W2MoGe3Si3 in Cm, neutral Si vacancy (next to 3 Ge, 2 Mo, 2 Si and 3 W), 27-atom cell by r²SCAN+rVV10 -> density of states within about 0.4 eV of the Fermi level 0.348 states/eV per atom
La2In(001) slab in Pnma, 14.6-Å-thick slab by HSE06 hybrid DFT -> theoretical band gap 0.0 eV
PbTi3O7 in P21/m by HSE06 hybrid DFT -> theoretical widest gap near the Fermi level 3.305 eV, theoretical gap between filled and empty levels 3.305 eV
Ti3ZnAl2 in P4/mmm by PET-OMat-S (machine-learned potential) -> lowest optical phonon at the zone centre (negative if imaginary) 116.1 cm⁻¹
Cu6TaVTe8 in P-4m2, neutral Vac_Te (next to 3 Cu and 1 Ta), 32 atoms per supercell by DFT-LDA -> theoretical widest gap near the Fermi level 0.653 eV, theoretical gap between filled and empty levels 0.653 eV
CaY2Cu in P4/mmm by HISS -> density of states within about 0.4 eV of the Fermi level 0.674 states/eV per atom
MgRh4Se8 in F-43m by r²SCAN+SOC (remark: doubtful: it includes the strain energy of another functional's geometry) -> formation energy -0.6 eV per atom
Cs2RbGaF6 in Fm-3m, neutral Rb_Cs, vs. pure elements, 40 atoms/cell by SevenNet-0 (machine-learned potential) -> formation energy 0.1 eV
Ti4CuBi2(101) slab in I4/mcm, 10.9-Å-thick slab by r2SCAN meta-GGA -> work function 3.8 eV
Nb2Rh9Zn in P4/mmm, neutral Nb_Zn, vs. pure elements, 48 atoms/cell by DFT (PBEsol) -> formation energy -1.7 eV
HfGe2SiO8 in C2/m by CAM-B3LYP+SOC -> theoretical widest gap near the Fermi level 7.599 eV, theoretical gap between filled and empty levels 7.599 eV
Ge5Si2C9 in P1 by DFT (PBEsol) -> density of states within about 0.4 eV of the Fermi level 0.163 states/eV per atom
LiInF3, slab cut parallel to the (001) plane, ~13 Å thick, indexed on the ordered crystal's axes by TASK -> work function 5.4 eV
CdAl4As4S in R3m, Zn_Al (site 3 of 4), on 1 of 16 sublattice sites by DFT (PBEsol) (remark: doubtful: the moment doesn't fit the electron count, so bands are partly filled on this k-mesh) -> net spin moment of the cell 0.556 μB, largest spin moment on one atom 0.076 μB
TiAuAl(110) slab in I4mm, 8.3-Å-thick slab by AM05 -> work function 4.1 eV
MnNi2Zn(100) slab in I4/mmm, 5.6-Å-thick slab by DFT (PBEsol) -> density of states within about 0.2 eV of the Fermi level 0.603 states/eV per atom, spin polarisation near the Fermi level -18.45 %, largest spin moment on one atom 3.819 μB